DFT results

With DFT-HSE06, we obtain for TiRhPt in P63/mmc a bulk modulus B of 241 GPa.
With GLLB-SC, we obtain for MgHgS2 in R3m an effective mass of electrons of 0.16 m0.
With rVV10, we obtain for Sn2S2SeTe in P3m1, no. 156 a lowest Γ-point phonon frequency excluding acoustic modes (imaginary reported as negative) of 23.83 cm⁻¹.
Calculations on Al2CF2 in P-3m1, no. 164 with optB88-vdW yield a cell volume per atom of 11 A^3/atom.
With HLE17, we obtain for CuIn3As2Se2 in P-4m2, no. 115 a calculated electronic band gap of 0.0 eV.
Calculations on LaTe2 in C2/m (-0.75% uniaxial strain along [100]) with DFT-r2SCAN yield a longest Te–neighbour distance in the first coordination sphere of 3.347 angstrom.
With rev-vdW-DF2, we obtain for LaRh2Zn3 in P6/mmm a calculated electronic band gap of 0.0 eV.
Calculations on KSbO2 in C2/c with DFT-r2SCAN yield a ρ_calc of 4.260 g/cm3, a mean nearest-neighbour (NN) spacing of 2.149 angstrom, an a of 7.876 angstrom, a cell length b of 8.315 angstrom, a lattice parameter c of 5.588 angstrom and a β (conventional cell) of 124.7 deg.
With PET-MAD-S 1.6 (machine-learned potential), we obtain for Sn5GeSiC3 in Cm, no. 8 a ΔH_f of 0.7 eV atom⁻¹.
Calculations on Zr2TaRu6In3 in Cmmm, no. 65 with AM05 yield an electronic density of states near the Fermi level (within about 0.4 eV) of 0.576 states/eV per atom.
Calculations on SnCdS2 in R-3m with DFT (LDA) yield a lowest Γ-point phonon frequency excluding acoustic modes (imaginary reported as negative) of 72.91 cm⁻¹.
Calculations on Ti2V3Cu in R-3m, no. 166 with MACE-MPA-0 (machine-learned potential) yield a Voigt–Reuss–Hill shear modulus of 47.71 GPa, an isotropic Young's modulus in the Voigt–Reuss–Hill (VRH) scheme of 127.5 GPa, an elastic stiffness constant C11 of 182.0 GPa, an elastic stiffness constant C12 of 113.4 GPa, an elastic stiffness constant C13 of 88.31 GPa and an elastic stiffness constant C33 of 220.8 GPa.
With DFT-HSE06, we obtain for V5Ru in Cmmm (-1.5% biaxial strain in the (100) plane) (remark: without LO-TO splitting) a highest phonon wavenumber at q = 0 (without LO–TO splitting) of 336 cm⁻¹.
Calculations on Ca3PbS4 in P4/mmm, no. 123 (pressure: 2 GPa) with DFT-PBEsol (remark: doubtful) yield a mean electronic dielectric constant ε_∞ of 8.185 and a directionally averaged long-wavelength refractive index of 2.861.
Calculations on Re3Sn in Pm-3n, no. 223 with PET-OMAD-S (machine-learned potential) yield a ΔH_f of 0.6 eV atom⁻¹.
With MACE-MPA-0 (machine-learned potential), we obtain for NbVFe in Imma, no. 74 a bulk modulus B of 176 GPa.
Calculations on B2 MnPd in Pm-3m (+2% biaxial strain in the (110) plane, other dimensions held) with DFT (LDA) (remark: not the ground state) yield a magnetic moment of 2.1 μ_B/atom.
With DFT-HSE06, we obtain for MgCu2In in Fm-3m a ΔH_f of -0.2 eV atom⁻¹.
With DFT-PBEsol, we obtain for TaNb5S6 in P-31m (+2% biaxial strain in the (0001) plane) a cell volume per atom of 15 A^3/atom.
With DFT-PBEsol, we obtain for RbLi5H4At2 in C222 a ΔH_f of -0.5 eV atom⁻¹.
With r²SCAN+SOC, we obtain for Mg2ScCu in F-43m an electronic density of states near the Fermi level (within about 0.2 eV) of 0.544 states/eV per atom and a mean magnitude of the group velocity on the Fermi surface of 4.166 10⁵ m/s.
Calculations on YScSeS in Pm with DFT-r2SCAN yield a cell volume per atom of 21 A^3/atom.
Calculations on La6MoO12 in R-3, no. 148 (pressure: 2 GPa) with DFT-r2SCAN yield a relative change in volume ΔV/V_0 of -1.474 %.
With DFT-HSE06, we obtain for Sc3Ru2Al in P4/mmm, no. 123 a ΔH_f of -0.7 eV atom⁻¹.